Simulation summary

transition-state theory on rev-vdW-DF2//r2SCAN+rVV10 gives the reaction RuCpEt(CO)2 → Ru(C5H5)Et(CO)* + CO* (RuCpEt(CO)2 = dicarbonyl(cyclopentadienyl)(ethyl)ruthenium) at a full inhibitor layer of aniline (bound by aniline → C6H6N* + ½ H2; 1.9 per nm²) on bare Ru(0001) (1.57 nm² cell, gas at 10 Pa) (remark: not checked against measurements; the inhibitors move aside, over an unknown barrier; the product can fall back, so it assumes a further step that takes 1 s; with estimated vibrations) a log10(net TOF / s⁻¹) at 150 °C, without competing reactions of 3.4, a log10(net TOF / s⁻¹) at 250 °C, without competing reactions of 1.8 and a log10(net TOF / s⁻¹) at 350 °C, without competing reactions of -0.8.

transition-state theory on r2SCAN+rVV10 predicts that the reaction BuSH → SBu* + H* (by S-H scission, opening one of the surface's Si-O bonds; BuSH = butanethiol) on Si-H-terminated α-cristobalite SiO₂(101) (4.9 groups/nm²) (in-plane cell area 1.63 nm², pressure of the gas 10 Pa) (remark: this method missed its lab check on sticking probabilities; the product can fall back, so it assumes a further step that takes 1 s; with estimated vibrations) has a log10(net TOF / s⁻¹) at 150 °C, without competing reactions of -25.7, a log10(net TOF / s⁻¹) at 250 °C, without competing reactions of -23.5, a log10(net TOF / s⁻¹) at 350 °C, without competing reactions of -21.9 and a log10(net TOF / s⁻¹) at 450 °C, without competing reactions of -20.8.

transition-state theory on optB88-vdW//r2SCAN+rVV10 gives the reaction MoOF5* + H2 → MoHF5(OH)* on amorphous Al2O3 with 7.2 OH per nm², carrying the product of MoF6 → MoF5* + F* (with one of the surface's O pulled off it and onto the Mo in the product's settled form, so that the unit has no bond to the surface) (in-plane cell area 1.11 nm², pressure of the gas 10 Pa) (remark: not checked against measurements; one patch of a glass that a learned potential made; the precursor's own reaction is doubtful; the product can fall back, so it assumes a further step that takes 1 s; the slab has a lower form; with estimated vibrations) a log10(net TOF / s⁻¹) at 150 °C, without competing reactions of -28.1, a log10(net TOF / s⁻¹) at 250 °C, without competing reactions of -24.9, a log10(net TOF / s⁻¹) at 350 °C, without competing reactions of -22.8 and a log10(net TOF / s⁻¹) at 450 °C, without competing reactions of -21.3.

transition-state theory on r2SCAN+rVV10 gives the reaction PhNMe2 → C8H10N* + H* (by C-H scission, on the surface's metal atoms; PhNMe2 = N,N-dimethylaniline) on bare TiN(100) (1.16 nm² cell, gas at 10 Pa) (remark: this method missed its lab check on sticking probabilities; assumes that the H is carried off) a log10(net TOF / s⁻¹) at 150 °C, without competing reactions of -4.9, a log10(net TOF / s⁻¹) at 250 °C, without competing reactions of -2.9, a log10(net TOF / s⁻¹) at 350 °C, without competing reactions of -2.7 and a log10(net TOF / s⁻¹) at 450 °C, without competing reactions of -2.5.

transition-state theory on rev-vdW-DF2//r2SCAN+rVV10 predicts that the reaction RuO4 → RuO4* (in which the surface's Si-N bond parts) at a full inhibitor layer of CF3COOH (bound by CF3COOH + NH2* → C2O2F3* + NH3; 3.4 per nm²), less one molecule per cell, on a-Si₃N₄ with an areal density of 4.3 per nm² for NH₂ and 4.3 per nm² for NH (in-plane cell area 1.16 nm², pressure of the gas 10 Pa) (remark: not checked against measurements; a lower path may exist; a structure isn't fully relaxed; from a constrained structure, not a true saddle; its edge-sharing tetrahedra may be unusually reactive; one patch of a glass that a learned potential made; the final products' energy is unknown; the slab has a lower form; with estimated vibrations) has a log10(net TOF / s⁻¹) at 150 °C, without competing reactions of -50.3, a log10(net TOF / s⁻¹) at 250 °C, without competing reactions of -40.5 and a log10(net TOF / s⁻¹) at 350 °C, without competing reactions of -33.9.

transition-state theory on r2SCAN+rVV10 predicts that the reaction EtOH → C2H5O* + H* (by C-H scission; EtOH = ethanol) on clean tungsten (110) surface (in-plane cell area 1.13 nm², pressure of the gas 10 Pa) (remark: this method missed its lab check on sticking probabilities; assumes that the H is carried off; with estimated vibrations) has a log10(net TOF / s⁻¹) at 150 °C, without competing reactions of 4.6, a log10(net TOF / s⁻¹) at 250 °C, without competing reactions of 4.5, a log10(net TOF / s⁻¹) at 350 °C, without competing reactions of 4.4 and a log10(net TOF / s⁻¹) at 450 °C, without competing reactions of 4.2.

transition-state theory on rev-vdW-DF2//r2SCAN+rVV10 predicts that the reaction C4H9S* + H2O → BuSH + OH* at a full inhibitor layer of butanethiol (bound by BuSH + OH* → C4H9S* + H2O; 3.3 per nm²) on a-HfO₂ with an OH site density of 6.7 sites/nm² (in-plane cell area 1.19 nm², pressure of the gas 10 Pa) (remark: r2SCAN+rVV10 missed its lab check on layers' densities and losses; an upper limit; from a constrained structure, not a true saddle; one patch of a glass that a learned potential made; with estimated vibrations) has a log10(net TOF / s⁻¹) at 150 °C, without competing reactions of -1.5, a log10(net TOF / s⁻¹) at 250 °C, without competing reactions of -0.6, a log10(net TOF / s⁻¹) at 350 °C, without competing reactions of 0.1 and a log10(net TOF / s⁻¹) at 450 °C, without competing reactions of 0.5.